Simulation summary

At the PBE0-D3(BJ) level, the gas-phase reaction AsH2(NMe2) → AsH2 + NMe2 (remark: not checked against measurements) shows a bond strength as the dissociation enthalpy at T = 298 K of 215.6 kJ mol⁻¹ and a ΔS_rxn at 298 K and 1 bar of 172 J/(mol K). According to CCSD(T)//PBE0-D3(BJ), the gas-phase reaction SnH3(OMe) → SnH3 + OMe (remark: not checked against measurements) has a bond strength as the dissociation enthalpy at T = 298 K of 325.9 kJ mol⁻¹.